Crystal, Space group, Case, measured, Functional, Remark, Calculated band gap [eV]
Mg2CuInS4, "I-42m, No. 121", "(100) slab, 5.6 Å film", -, HSEsol, -, 2.05
Mg2YPd4Al, R-3m, "(11-20) surface, 4.5 Å film", -, HSE06, -, 0.00
Mg2SeIBr, "C2/m, No. 12", -, -, r2SCAN+D3(BJ), -, 3.45
HfTiZr4N2, "C2/m, No. 12", -, -, HSE06, -, 0.00
Ti2Pt2InBi, "I-42d, No. 122", -, -, HSE06, -, 1.17
Ti3PdAl2, -, "film with its surfaces parallel to the (100) planes, about 10 Å thick ({110} on the underlying tetragonal axes), with Ga for the outermost Al", -, PBEsol+DMFT, -, 0.00
SrSnF6, Fm-3m, "(001) surface, 13.1 Å film", -, HISS+SOC, -, 8.67
LaCN2F, -, "film with its surfaces parallel to the (110) planes, about 13 Å thick (on the ordered crystal's own axes)", -, HSEsol, -, 4.04
AsO2, Pnma, "sheet, 2 layers", -, HSE06+D3, -, 5.39
Zr2PdGa, "P4/mmm, No. 123", "(110) slab, 8.5 Å film", -, r2SCAN+SOC, -, 0.00
CoNi5, Cmmm, -, -, HSE06, -, 0.00
Ti2InS, "R3m, No. 160", "(11-20) slab, 6.7 Å film", -, HSE06, -, 0.00
ThCd2, "P6/mmm, No. 191", "(10-11) slab, 15.9 Å film", -, HSE06, -, 0.00
MgAl2Te4, Ama2, -, -, AM05, -, 0.98
Sn5Se4, "P21/c, No. 14", -, -, PBEsol, -, 0.00
Hf4InSn, "P4/mcc, No. 124", "(101) slab, 8.6 Å film", -, HSEsol, -, 0.00
SnSi4C2Ge3, Imm2, "(100) surface, 5.2 Å film", -, GAM, -, 0.00
As4SeS3Br4, "Cm, No. 8", -, -, HSE06+D3, -, 2.06
LiAl2In3S4Se4, P-4, -, -, HSE06, -, 2.54
AgCdGaTe3, "Cm, No. 8", "(010) slab, 4.4 Å film", -, rMS-RPBEl, -, 1.91
ZrTi3V2C6, "C2/m, No. 12", "(110) slab, 8.7 Å film", -, BLYP, -, 0.00
MgSbTe2Br, C2/m, -, -, GW (G0W0 from r2SCAN), -, 2.11
TiVO4, "Pmma, No. 51", "(110) slab, 6.6 Å film", -, HSE06, doubtful, 0.70
HgSnBi2, "R-3m, No. 166", "(11-20) slab, 6.6 Å film", -, HSE06, -, 0.00
Y2CrMnO6, P21/c, "(010) surface, 8.5 Å film", -, HSE06, not the ground state, 2.69
SrAuBi2, "P4/nmm, No. 129", -, -, HSE06, -, 0.00
CoFe2Se4, C2/m, -, -, HSE06, -, 0.00
TaOI2, "C2/m, No. 12", "two-dimensional (2D) nanosheet, 2 layers", -, HSE06+D3, -, 1.79
Nb2O5, "Pmmn, No. 59", -, Nb2O5 (amorphous): band gap 3.4 eV, HSE06+D3, -, 3.77
HgCoS2, "R-3m, No. 166", -, -, r2SCAN, -, 0.00
CeRuSn, C2/m, "(001) surface, 19.2 Å film", -, PBEsol, -, 0.00
Ta3WRu2, "Imma, No. 74", -, -, HSE06, -, 0.00